Relaxed structures from a DFT study of interstitial H near the interface of amorphous Al2O3 on SnO(001)

They can include metastable forms and reference structures, such as a clean host or a free molecule. Learned potentials proposed many of the starting structures, and made any amorphous part.

A periodic cell (Al50HO123Sn48, charge +1), relaxed in r2SCAN+rVV10:
222
Lattice="10.7281 0 0 0 10.7281 0 0 0 28.4067" pbc="T T T"
Sn 1.743 2.029 1.721
Sn 7.079 1.971 1.681
Sn 4.513 4.624 1.675
Sn 9.934 4.73 1.651
Sn 7.138 7.38 1.653
Sn 9.693 10.122 1.67
Sn 1.811 7.44 1.855
Sn 4.287 10.002 1.891
O 8.534 3.369 2.71
O 0.3 0.738 2.839
O 3.21 6.028 2.812
O 5.896 5.96 2.814
O 8.58 6.056 2.786
O 5.704 8.637 2.844
O 0.339 8.799 2.816
O 5.654 0.595 2.854
O 8.325 0.707 2.943
O 3.17 3.339 2.901
O 5.848 3.275 2.924
O 0.477 3.421 2.931
O 0.546 6.112 2.904
O 8.395 8.742 2.871
O 2.963 0.664 2.98
O 3.022 8.686 3.145
Sn 7.234 4.667 3.945
Sn 9.761 2.067 3.992
Sn 1.846 4.696 4.034
Sn 9.794 7.411 3.984
Sn 7.053 10.035 4.026
Sn 4.433 1.997 4.06
Sn 4.512 7.272 4.053
Sn 1.595 10.108 4.09
Sn 1.767 1.929 6.514
Sn 7.128 1.923 6.506
Sn 4.543 4.585 6.508
Sn 9.906 4.623 6.497
Sn 1.802 7.294 6.506
Sn 7.169 7.292 6.502
Sn 4.386 9.953 6.514
Sn 9.745 9.985 6.508
O 0.362 0.593 7.636
O 5.722 0.561 7.626
O 3.179 3.247 7.635
O 8.546 3.274 7.605
O 3.208 5.93 7.626
O 8.571 5.959 7.632
O 0.384 8.64 7.61
O 5.755 8.611 7.627
O 3.037 0.567 7.69
O 8.4 0.596 7.705
O 5.862 3.246 7.721
O 0.49 3.276 7.702
O 5.894 5.929 7.672
O 0.533 5.959 7.69
O 3.078 8.609 7.728
O 8.439 8.636 7.709
Sn 4.453 1.899 8.805
Sn 9.812 1.928 8.791
Sn 1.863 4.6 8.794
Sn 7.231 4.6 8.79
Sn 4.489 7.262 8.794
Sn 9.851 7.292 8.794
Sn 1.705 9.958 8.801
Sn 7.069 9.963 8.803
Sn 9.941 4.443 11.225
Sn 1.902 7.191 11.25
Sn 7.129 7.245 11.25
Sn 1.807 1.781 11.273
Sn 7.139 1.847 11.315
Sn 4.613 4.506 11.255
Sn 4.405 9.901 11.34
Sn 9.759 9.941 11.268
O 3.242 3.135 12.324
O 8.613 5.864 12.308
O 0.399 8.517 12.346
O 0.37 0.471 12.418
O 8.589 3.181 12.405
O 0.582 5.836 12.413
O 3.26 5.828 12.383
O 5.943 5.886 12.443
O 5.786 8.578 12.441
O 3.04 0.476 12.544
O 5.734 0.523 12.469
O 8.402 0.487 12.489
O 0.542 3.142 12.455
O 5.905 3.214 12.528
O 3.094 8.512 12.534
O 8.468 8.527 12.525
Sn 9.876 7.168 13.307
Sn 1.951 4.444 13.5
Sn 9.851 1.848 13.627
Sn 7.269 4.54 13.592
Sn 4.521 7.169 13.63
Sn 1.711 9.868 13.621
Sn 7.081 9.908 13.631
Sn 4.468 1.867 13.661
O 10.427 4.559 15.595
Al 10.319 6.508 15.817
O 1.421 6.28 16.024
Al 1.329 4.542 16.487
O 0.024 8.23 16.634
O 3.245 8.525 16.614
O 8.888 6.057 16.903
Al 1.746 7.745 16.898
O 2.589 3.588 17.073
Al 9.498 4.383 17.079
O 3.475 0.787 17.229
O 8.878 0.066 17.328
O 0.596 1.65 17.267
Al 3.854 9.899 17.527
Al 2.284 1.979 17.634
O 8.648 2.948 17.576
H 3.913 7.474 17.57
Al 9.815 9.299 17.649
O 5.864 4.03 17.733
Al 9.75 1.526 17.869
O 0.241 4.733 18.03
O 8.251 8.546 17.994
O 5.646 9.478 18.008
Al 7.324 10.275 18.195
Al 7.016 2.932 18.386
Al 8.339 6.846 18.37
O 4.288 7.015 18.403
O 1.707 7.147 18.619
O 6.691 1.233 18.742
O 6.716 6.612 18.902
Al 5.66 8.006 19.007
O 2.892 9.59 19.019
Al 5.904 5.037 19.129
O 10.675 9.421 19.215
Al 0.481 5.919 19.344
O 9.619 1.24 19.594
O 2.325 1.885 19.555
Al 3.204 6.242 19.625
O 9.438 6.216 19.586
O 7.184 4.024 19.858
Al 1.544 8.616 19.913
O 7.686 10.13 19.989
Al 2.925 0.271 20.082
O 1.929 5.033 20.104
O 4.59 5.295 20.316
Al 6.426 0.774 20.512
Al 9.531 10.097 20.463
O 4.546 0.585 20.718
Al 2.139 3.304 20.658
O 5.709 8.439 20.722
O 0.555 7.27 20.771
O 3.015 7.454 20.95
Al 10.02 2.027 21.07
O 1.846 9.98 21.166
O 8.95 8.476 21.33
O 6.262 2.299 21.447
Al 9.406 6.684 21.37
O 0.645 3.041 21.498
Al 7.253 9.024 21.582
O 3.612 3.23 21.671
Al 7.293 3.86 21.65
O 10.069 0.407 21.841
O 8.899 3.139 21.853
O 7.862 5.805 21.906
Al 4.454 7.964 21.904
Al 4.635 1.845 21.999
Al 1.455 6.43 22.093
O 6.858 10.689 22.133
Al 4.342 4.889 22.162
O 10.579 5.572 22.337
O 4.989 6.517 22.679
Al 2.075 9.46 22.823
O 2.646 5.311 22.857
Al 10.14 3.899 22.958
O 5.994 4.341 22.992
O 3.844 9.229 22.98
O 6.907 8.24 23.119
Al 6.721 6.352 23.155
O 1.479 7.826 23.251
Al 7.371 0.623 23.649
Al 10.498 0.58 23.565
O 4.357 1.111 23.566
O 10.552 2.308 23.894
O 1.356 10.62 23.878
O 7.268 2.293 24.118
O 8.937 10.697 24.137
O 9.096 4.391 24.337
Al 4.651 9.976 24.395
O 3.978 3.671 24.631
Al 2.65 4.833 24.604
Al 5.835 3.362 24.692
O 6.393 10.408 24.84
O 7.118 6.618 24.862
Al 6.916 8.436 24.929
Al 1.427 7.438 24.974
Al 3.715 1.831 25.124
O 1.05 4.316 25.138
O 5.117 8.397 25.257
O 2.878 6.432 25.405
Al 8.358 2.985 25.453
O 10.639 6.726 25.466
Al 0.485 2.556 25.57
O 2.083 1.85 25.737
Al 10.056 5.034 25.7
O 3.588 10.625 25.659
O 1.417 8.912 25.831
Al 1.67 0.007 25.858
O 5.279 2.046 25.903
O 6.959 4.028 25.911
Al 9.08 10.602 25.931
O 10.673 0.603 25.965
O 8.447 8.864 26.033
Al 4.299 7.208 26.316
O 8.006 1.205 26.41
O 9.847 3.326 26.441
Al 7.039 5.708 26.374
Al 6.301 0.753 26.454
Al 9.564 7.55 26.69
O 8.749 5.967 26.862
O 5.518 6.216 27.005
O 3.407 8.242 27.442
Al 3.868 9.997 27.449
Al 1.582 8.678 27.637
O 5.525 10.486 27.593
O 2.104 10.405 27.709
O 10.651 8.154 27.891

A periodic cell (Al50HO123Sn48, charge +1), relaxed in r2SCAN+rVV10:
222
Lattice="10.7281 0 0 0 10.7281 0 0 0 28.4067" pbc="T T T"
Sn 9.949 4.727 1.65
Sn 1.758 2.021 1.722
Sn 7.092 1.966 1.679
Sn 4.525 4.615 1.674
Sn 7.148 7.376 1.652
Sn 9.706 10.117 1.669
Sn 1.821 7.432 1.857
Sn 4.297 9.992 1.891
O 8.549 3.367 2.708
O 0.314 0.733 2.842
O 3.221 6.018 2.812
O 5.907 5.953 2.811
O 8.592 6.054 2.783
O 5.714 8.63 2.848
O 0.349 8.794 2.819
O 5.666 0.587 2.852
O 8.337 0.705 2.945
O 3.185 3.33 2.904
O 5.863 3.268 2.925
O 0.492 3.416 2.93
O 0.557 6.107 2.911
O 8.405 8.74 2.87
O 2.976 0.656 2.984
O 3.031 8.675 3.149
Sn 7.248 4.662 3.941
Sn 9.774 2.064 3.99
Sn 1.859 4.688 4.035
Sn 9.803 7.407 3.984
Sn 7.065 10.031 4.025
Sn 4.447 1.988 4.06
Sn 4.523 7.263 4.052
Sn 1.607 10.101 4.091
Sn 1.782 1.924 6.511
Sn 7.143 1.919 6.503
Sn 4.556 4.579 6.504
Sn 9.919 4.619 6.494
Sn 1.817 7.289 6.503
Sn 7.184 7.288 6.498
Sn 4.404 9.947 6.511
Sn 9.763 9.982 6.505
O 0.38 0.589 7.637
O 5.74 0.555 7.626
O 3.193 3.242 7.635
O 8.559 3.272 7.606
O 3.221 5.924 7.625
O 8.585 5.956 7.632
O 0.401 8.637 7.61
O 5.773 8.607 7.628
O 3.055 0.561 7.686
O 8.418 0.594 7.703
O 5.876 3.241 7.72
O 0.504 3.273 7.7
O 5.907 5.924 7.668
O 0.546 5.956 7.689
O 3.096 8.603 7.725
O 8.457 8.634 7.705
Sn 4.469 1.894 8.802
Sn 9.828 1.925 8.789
Sn 1.876 4.596 8.791
Sn 7.244 4.596 8.787
Sn 4.505 7.257 8.789
Sn 9.867 7.289 8.791
Sn 1.724 9.954 8.797
Sn 7.088 9.959 8.8
Sn 9.951 4.438 11.222
Sn 4.624 4.497 11.246
Sn 1.915 7.189 11.233
Sn 7.151 7.241 11.237
Sn 1.824 1.781 11.273
Sn 7.16 1.847 11.313
Sn 4.432 9.905 11.323
Sn 9.785 9.944 11.268
O 3.254 3.134 12.328
O 8.623 5.863 12.307
O 0.425 8.517 12.35
O 0.398 0.465 12.434
O 8.601 3.181 12.41
O 0.591 5.837 12.402
O 3.272 5.828 12.369
O 5.953 5.886 12.432
O 5.81 8.575 12.426
O 3.067 0.472 12.535
O 5.759 0.52 12.464
O 8.428 0.487 12.487
O 0.554 3.14 12.454
O 5.918 3.213 12.523
O 3.119 8.511 12.504
O 8.492 8.527 12.513
Sn 9.894 7.166 13.3
Sn 1.961 4.449 13.498
Sn 9.869 1.849 13.632
Sn 7.279 4.54 13.59
Sn 4.54 7.166 13.599
Sn 1.744 9.86 13.608
Sn 7.102 9.904 13.622
Sn 4.488 1.864 13.659
O 10.421 4.566 15.605
Al 10.315 6.509 15.814
O 1.422 6.283 16.044
Al 1.318 4.537 16.499
O 0.039 8.264 16.625
O 3.3 8.467 16.648
O 8.899 6.076 16.913
O 2.566 3.546 17.035
Al 1.714 7.724 16.951
Al 9.489 4.394 17.093
O 3.436 0.754 17.159
H 3.829 7.736 17.163
O 8.855 0.071 17.325
O 0.569 1.611 17.274
Al 2.257 1.948 17.618
O 8.629 2.96 17.58
Al 3.889 9.924 17.587
O 5.835 4.029 17.729
Al 9.814 9.319 17.65
Al 9.719 1.531 17.875
O 0.24 4.726 18.04
O 8.258 8.553 17.988
O 5.63 9.462 18.024
Al 7.314 10.259 18.205
Al 6.988 2.939 18.393
Al 8.338 6.857 18.386
O 4.271 6.964 18.42
O 1.659 7.171 18.644
O 6.67 1.229 18.74
O 6.726 6.616 18.917
Al 5.588 7.95 19.008
O 2.859 9.604 19.012
Al 5.859 5.062 19.112
O 10.659 9.426 19.226
Al 0.476 5.91 19.364
O 2.322 1.875 19.54
O 9.585 1.241 19.597
Al 3.237 6.238 19.635
O 9.434 6.206 19.595
O 7.152 4.034 19.852
Al 1.518 8.605 19.932
O 7.668 10.126 19.994
Al 2.896 0.267 20.11
O 1.934 5.033 20.097
O 4.588 5.254 20.365
Al 6.413 0.769 20.513
Al 9.507 10.091 20.472
Al 2.133 3.3 20.65
O 4.527 0.574 20.721
O 5.684 8.428 20.725
O 0.533 7.268 20.796
O 2.991 7.44 20.973
Al 9.998 2.029 21.067
O 1.832 9.967 21.18
O 8.929 8.47 21.332
O 6.247 2.294 21.446
Al 9.396 6.679 21.379
O 0.629 3.037 21.474
Al 7.273 3.865 21.639
Al 7.226 9.011 21.579
O 3.583 3.205 21.691
O 10.058 0.407 21.839
O 8.879 3.139 21.856
O 7.852 5.8 21.916
Al 4.441 7.948 21.916
Al 4.623 1.835 22.006
Al 1.453 6.425 22.103
O 6.842 10.681 22.136
Al 4.329 4.871 22.182
O 10.572 5.562 22.346
O 4.972 6.506 22.706
Al 2.067 9.446 22.839
O 2.631 5.298 22.872
Al 10.119 3.897 22.961
O 5.985 4.328 23.003
O 3.834 9.22 22.99
O 6.892 8.233 23.123
Al 6.708 6.345 23.163
O 1.469 7.817 23.267
Al 10.491 0.581 23.562
O 4.353 1.099 23.573
Al 7.362 0.616 23.65
O 10.555 2.309 23.891
O 1.345 10.614 23.883
O 7.262 2.283 24.128
O 8.932 10.697 24.139
O 9.088 4.384 24.35
Al 4.645 9.97 24.399
O 3.971 3.664 24.639
Al 2.64 4.825 24.618
Al 5.829 3.354 24.697
O 6.389 10.4 24.845
O 7.113 6.613 24.869
Al 6.91 8.43 24.933
Al 1.419 7.428 24.988
Al 3.708 1.825 25.128
O 1.044 4.309 25.165
O 5.112 8.393 25.267
O 2.871 6.425 25.418
Al 8.347 2.978 25.464
O 10.631 6.717 25.479
Al 0.478 2.55 25.576
O 2.076 1.842 25.741
Al 10.05 5.025 25.713
O 3.58 10.616 25.663
O 1.406 8.906 25.839
Al 1.661 0.002 25.862
O 5.272 2.038 25.909
O 6.949 4.022 25.92
Al 9.073 10.598 25.933
O 10.666 0.602 25.972
O 8.444 8.859 26.038
Al 4.293 7.201 26.323
O 7.999 1.197 26.42
O 9.837 3.315 26.449
Al 7.032 5.702 26.381
Al 6.295 0.745 26.457
Al 9.557 7.544 26.7
O 8.741 5.961 26.875
O 5.512 6.212 27.015
O 3.399 8.237 27.448
Al 3.861 9.991 27.448
Al 1.575 8.674 27.644
O 5.516 10.482 27.599
O 2.098 10.4 27.716
O 10.645 8.147 27.903

A periodic cell (Al50HO123Sn48, net moment 1 μB), relaxed in r2SCAN+rVV10:
222
Lattice="10.7281 0 0 0 10.7281 0 0 0 28.4067" pbc="T T T"
Sn 1.698 2.127 1.746
Sn 7.034 2.071 1.698
Sn 4.461 4.742 1.707
Sn 9.887 4.811 1.681
Sn 7.103 7.47 1.68
Sn 9.666 10.196 1.695
Sn 1.775 7.535 1.897
Sn 4.253 10.11 1.91
O 8.481 3.449 2.738
O 5.852 6.071 2.845
O 8.538 6.137 2.811
O 5.615 0.706 2.873
O 0.262 0.82 2.855
O 8.29 0.784 2.93
O 3.115 3.447 2.914
O 5.796 3.386 2.929
O 3.167 6.141 2.859
O 0.503 6.193 2.917
O 5.675 8.749 2.855
O 8.366 8.823 2.896
O 0.312 8.879 2.855
O 2.928 0.771 2.989
O 0.427 3.501 2.957
O 2.994 8.801 3.155
Sn 9.713 2.147 4.019
Sn 7.184 4.762 3.979
Sn 9.752 7.493 4.023
Sn 7.019 10.134 4.047
Sn 4.387 2.109 4.084
Sn 1.793 4.789 4.072
Sn 4.478 7.391 4.09
Sn 1.564 10.212 4.122
Sn 1.76 2.016 6.51
Sn 7.122 2.003 6.504
Sn 4.536 4.687 6.512
Sn 9.898 4.684 6.502
Sn 1.794 7.373 6.508
Sn 7.16 7.366 6.507
Sn 9.739 10.045 6.505
Sn 4.382 10.052 6.51
O 0.356 0.661 7.621
O 5.716 0.66 7.635
O 3.171 3.349 7.624
O 8.537 3.335 7.615
O 3.198 6.032 7.638
O 8.56 6.02 7.631
O 0.376 8.707 7.622
O 5.748 8.708 7.619
O 3.033 0.669 7.691
O 8.395 0.657 7.691
O 0.483 3.343 7.713
O 5.855 3.344 7.709
O 0.521 6.026 7.683
O 5.882 6.026 7.692
O 3.069 8.712 7.713
O 8.431 8.699 7.712
Sn 4.443 2.003 8.809
Sn 9.804 1.99 8.799
Sn 1.851 4.683 8.807
Sn 7.222 4.678 8.806
Sn 4.478 7.37 8.804
Sn 9.839 7.358 8.805
Sn 1.696 10.049 8.8
Sn 7.062 10.046 8.807
Sn 1.862 1.847 11.182
Sn 9.987 4.457 11.191
Sn 4.667 4.572 11.204
Sn 1.919 7.226 11.168
Sn 7.197 7.264 11.219
Sn 9.81 9.945 11.2
Sn 4.473 9.984 11.219
Sn 7.213 1.888 11.252
O 0.433 0.494 12.332
O 3.296 3.217 12.266
O 8.655 5.865 12.309
O 0.437 8.536 12.325
O 8.467 0.491 12.435
O 3.107 0.555 12.449
O 5.8 0.586 12.411
O 0.602 3.161 12.428
O 8.646 3.187 12.4
O 0.625 5.857 12.389
O 3.307 5.915 12.353
O 3.134 8.594 12.395
O 5.82 8.645 12.366
O 5.963 3.281 12.465
O 5.974 5.974 12.492
O 8.502 8.524 12.524
Sn 9.929 7.18 13.297
Sn 2.001 4.484 13.463
Sn 4.544 7.279 13.498
Sn 1.771 9.934 13.517
Sn 9.92 1.847 13.576
Sn 4.519 1.92 13.582
Sn 7.318 4.558 13.581
Sn 7.125 9.953 13.574
O 10.493 4.556 15.6
Al 10.399 6.504 15.819
H 3.75 8.217 15.755
O 1.517 6.254 16.06
Al 1.382 4.512 16.496
O 3.234 8.631 16.488
O 0.136 8.216 16.664
O 8.963 6.052 16.903
Al 1.827 7.663 17.008
O 2.609 3.513 17.06
Al 9.54 4.367 17.074
O 8.906 0.029 17.321
O 3.536 0.766 17.329
O 0.615 1.563 17.302
O 8.67 2.937 17.576
Al 9.876 9.278 17.648
Al 3.951 9.891 17.593
Al 2.291 1.931 17.665
O 5.852 3.995 17.697
Al 9.75 1.497 17.876
O 0.286 4.686 18.037
O 8.315 8.514 17.971
O 5.667 9.392 18.007
Al 7.359 10.202 18.189
Al 7.007 2.918 18.376
Al 8.376 6.817 18.374
O 4.318 6.787 18.477
O 6.714 1.189 18.718
O 1.703 7.105 18.68
O 6.768 6.581 18.906
Al 5.574 7.868 18.981
O 2.879 9.501 18.971
Al 5.819 5.056 19.067
O 10.691 9.379 19.241
Al 0.499 5.852 19.373
O 9.6 1.196 19.598
O 2.314 1.828 19.581
O 9.46 6.154 19.593
Al 3.263 6.145 19.686
O 7.137 4.01 19.829
Al 1.539 8.537 19.942
O 7.686 10.072 19.98
Al 2.925 0.202 20.057
O 1.934 4.969 20.143
O 4.602 5.14 20.412
Al 6.436 0.726 20.486
Al 9.523 10.037 20.472
O 4.55 0.511 20.69
Al 2.133 3.239 20.7
O 5.688 8.365 20.709
O 0.545 7.22 20.808
O 3.004 7.366 21.006
Al 9.999 1.975 21.074
O 1.882 9.907 21.159
O 8.937 8.419 21.328
O 6.251 2.243 21.427
Al 9.411 6.629 21.376
O 0.618 2.99 21.506
Al 7.269 3.825 21.606
Al 7.228 8.957 21.558
O 3.577 3.125 21.739
O 10.076 0.352 21.841
O 8.873 3.091 21.847
O 7.864 5.752 21.91
Al 4.467 7.883 21.924
Al 4.636 1.758 21.992
Al 1.47 6.37 22.111
O 6.86 10.633 22.118
Al 4.342 4.795 22.213
O 10.581 5.513 22.35
O 4.983 6.441 22.723
Al 2.092 9.392 22.826
O 2.639 5.239 22.892
Al 10.121 3.845 22.952
O 6.008 4.267 23.007
O 3.857 9.162 22.991
O 6.889 8.182 23.109
Al 6.722 6.288 23.159
O 1.486 7.767 23.273
Al 10.508 0.526 23.568
Al 7.378 0.557 23.639
O 4.377 1.035 23.568
O 10.552 2.256 23.896
O 1.367 10.56 23.87
O 7.281 2.222 24.127
O 8.945 10.636 24.131
O 9.105 4.334 24.351
Al 4.66 9.915 24.402
O 3.991 3.614 24.641
Al 2.657 4.774 24.637
Al 5.851 3.297 24.691
O 6.406 10.343 24.836
O 7.134 6.564 24.86
Al 6.92 8.378 24.923
Al 1.437 7.381 24.995
Al 3.727 1.768 25.12
O 1.062 4.257 25.183
O 5.125 8.339 25.268
O 2.886 6.376 25.434
Al 8.367 2.922 25.458
O 10.648 6.666 25.478
Al 0.491 2.498 25.575
O 2.091 1.79 25.723
Al 10.066 4.973 25.715
O 3.599 10.57 25.665
O 1.433 8.857 25.845
O 10.682 0.544 25.949
O 5.291 1.982 25.901
O 6.967 3.969 25.914
Al 9.088 10.539 25.927
Al 1.682 10.678 25.858
O 8.451 8.804 26.025
Al 4.306 7.163 26.339
O 8.018 1.139 26.416
O 9.85 3.261 26.45
Al 7.047 5.65 26.372
Al 6.314 0.689 26.452
Al 9.566 7.495 26.693
O 8.754 5.91 26.867
O 5.531 6.163 27.006
O 3.418 8.202 27.467
Al 3.874 9.959 27.471
O 5.541 10.421 27.589
Al 1.581 8.642 27.664
O 2.105 10.371 27.706
O 10.642 8.123 27.886

A periodic cell (Al50HO123Sn48, charge -1), relaxed in r2SCAN+rVV10:
222
Lattice="10.7281 0 0 0 10.7281 0 0 0 28.4067" pbc="T T T"
Sn 7.079 1.949 1.691
Sn 1.749 2.001 1.729
Sn 4.527 4.606 1.697
Sn 9.946 4.711 1.663
Sn 7.14 7.361 1.671
Sn 9.694 10.09 1.672
Sn 1.826 7.41 1.854
Sn 4.293 9.972 1.881
O 8.544 3.353 2.726
O 0.295 0.715 2.841
O 5.91 5.939 2.839
O 3.228 5.995 2.843
O 8.594 6.039 2.802
O 0.343 8.772 2.817
O 5.652 0.577 2.866
O 3.179 3.311 2.914
O 0.488 3.396 2.947
O 0.56 6.088 2.927
O 5.708 8.613 2.873
O 8.396 8.725 2.899
O 2.957 0.639 2.993
O 8.321 0.688 2.96
O 5.857 3.257 2.952
O 3.019 8.657 3.172
Sn 9.765 2.043 4.002
Sn 7.247 4.646 3.965
Sn 9.805 7.392 3.999
Sn 7.049 10.019 4.044
Sn 4.434 1.968 4.075
Sn 1.856 4.672 4.053
Sn 4.511 7.256 4.079
Sn 1.595 10.081 4.098
Sn 7.115 1.905 6.542
Sn 9.917 4.619 6.531
Sn 1.791 7.296 6.548
Sn 7.153 7.277 6.542
Sn 9.706 9.977 6.544
Sn 1.761 1.929 6.55
Sn 4.552 4.571 6.551
Sn 4.344 9.937 6.554
O 5.687 0.544 7.638
O 0.325 0.601 7.637
O 8.557 3.261 7.619
O 3.215 5.927 7.644
O 0.345 8.64 7.632
O 5.714 8.589 7.646
O 3.003 0.56 7.733
O 3.191 3.242 7.675
O 0.505 3.282 7.741
O 5.903 5.908 7.717
O 8.579 5.949 7.656
O 0.539 5.962 7.728
O 8.363 0.582 7.755
O 5.874 3.225 7.765
O 3.036 8.608 7.792
O 8.398 8.626 7.756
Sn 9.802 1.926 8.827
Sn 1.871 4.604 8.841
Sn 7.242 4.583 8.834
Sn 4.473 7.25 8.848
Sn 9.834 7.287 8.839
Sn 7.024 9.949 8.85
Sn 1.658 9.965 8.848
Sn 4.444 1.884 8.855
Sn 1.784 1.789 11.343
Sn 9.963 4.465 11.266
Sn 9.679 9.953 11.322
Sn 7.105 1.818 11.395
Sn 4.644 4.51 11.35
Sn 7.075 7.233 11.355
Sn 1.877 7.264 11.359
Sn 4.282 9.88 11.496
O 0.248 0.574 12.334
O 8.633 5.852 12.332
O 3.285 3.144 12.387
O 8.613 3.165 12.399
O 0.602 5.881 12.445
O 3.289 5.868 12.401
O 0.288 8.551 12.354
O 5.642 0.497 12.525
O 0.576 3.196 12.498
O 5.673 8.54 12.531
O 8.311 0.462 12.587
O 5.936 3.175 12.632
O 5.969 5.845 12.563
O 8.357 8.5 12.617
O 2.949 0.499 12.688
O 2.976 8.528 12.783
Sn 9.844 7.179 13.371
Sn 1.966 4.485 13.556
Sn 4.439 1.874 13.75
Sn 9.847 1.865 13.659
Sn 7.316 4.513 13.672
Sn 7.003 9.884 13.727
Sn 4.464 7.148 13.784
Sn 1.609 9.909 13.835
O 10.516 4.598 15.605
Al 10.396 6.541 15.871
O 1.521 6.317 16.021
O 2.718 9.13 16.262
Al 1.417 4.585 16.536
O 0.028 8.22 16.585
O 8.95 6.079 16.902
Al 1.807 7.82 16.897
O 2.623 3.489 16.977
Al 9.567 4.421 17.093
H 4.637 8.127 17.104
O 0.608 1.644 17.239
O 8.928 0.093 17.283
Al 3.925 9.699 17.45
O 8.688 3.005 17.555
Al 9.881 9.327 17.617
O 5.846 4.032 17.656
O 3.413 0.657 17.847
Al 9.755 1.558 17.847
Al 2.24 1.993 17.758
O 0.324 4.744 18.034
O 8.342 8.589 17.988
O 5.748 9.69 18.139
Al 7.399 10.299 18.223
Al 7.033 3.037 18.383
Al 8.339 6.889 18.36
O 4.343 6.431 18.549
O 1.661 7.178 18.577
Al 5.392 7.937 18.691
O 6.832 1.33 18.756
O 6.701 6.691 18.752
Al 5.723 5.173 18.984
O 3.144 9.253 19.044
O 0.015 9.447 19.179
Al 0.512 5.967 19.336
O 9.679 1.279 19.562
O 2.258 1.944 19.63
O 9.453 6.21 19.562
Al 3.106 0.253 19.704
O 7.13 4.151 19.791
Al 3.302 6.024 19.818
Al 1.621 8.568 19.862
O 7.769 10.178 20.005
O 1.882 4.993 20.189
Al 9.581 10.063 20.445
Al 6.452 0.808 20.455
O 4.632 5.043 20.535
O 4.594 0.601 20.622
O 5.688 8.349 20.61
Al 2.108 3.271 20.792
O 0.565 7.279 20.76
O 3.01 7.305 21.038
O 1.937 9.976 21.025
Al 9.992 2.04 21.05
Al 9.419 6.687 21.341
O 8.948 8.463 21.3
O 6.25 2.324 21.433
Al 7.206 8.995 21.457
O 0.585 3.051 21.596
Al 7.252 3.914 21.551
O 10.077 0.413 21.812
O 8.851 3.152 21.823
Al 4.627 1.783 21.947
O 3.529 3.134 21.857
O 7.874 5.804 21.895
Al 4.503 7.904 21.853
Al 1.491 6.431 22.067
O 6.816 10.669 22.098
Al 4.352 4.807 22.3
O 10.583 5.593 22.344
Al 2.123 9.479 22.689
O 4.981 6.49 22.759
Al 10.115 3.909 22.91
O 2.617 5.282 22.921
O 3.88 9.198 22.924
O 6.046 4.328 23.051
Al 6.73 6.346 23.132
O 6.901 8.238 23.059
O 1.498 7.857 23.212
Al 10.523 0.58 23.514
O 4.412 1.062 23.545
Al 7.399 0.599 23.585
O 1.384 10.607 23.811
O 10.511 2.296 23.931
O 7.314 2.249 24.136
O 8.969 10.682 24.108
O 9.142 4.394 24.349
Al 4.687 9.968 24.31
O 4.017 3.676 24.641
Al 2.661 4.819 24.644
Al 5.894 3.347 24.675
O 7.176 6.631 24.836
O 6.437 10.387 24.813
Al 1.465 7.444 24.913
Al 6.95 8.438 24.866
Al 3.755 1.823 25.069
O 1.094 4.287 25.243
O 5.154 8.401 25.245
Al 8.412 2.974 25.421
O 2.901 6.435 25.413
O 10.695 6.712 25.458
Al 0.503 2.527 25.577
O 3.619 10.591 25.604
O 2.117 1.821 25.678
Al 10.112 5.015 25.707
O 1.438 8.906 25.8
Al 1.704 10.718 25.773
O 5.308 2.025 25.88
O 7.008 4.014 25.91
Al 9.113 10.591 25.893
O 10.714 0.576 25.97
O 8.498 8.853 26.011
Al 7.089 5.705 26.334
Al 4.34 7.199 26.28
Al 6.336 0.724 26.407
O 8.04 1.162 26.433
O 9.867 3.305 26.46
Al 9.617 7.546 26.659
O 8.793 5.971 26.864
O 5.565 6.212 26.981
Al 3.902 9.981 27.349
O 3.441 8.228 27.425
Al 1.619 8.684 27.583
O 5.534 10.502 27.585
O 2.157 10.4 27.676
O 10.701 8.14 27.887
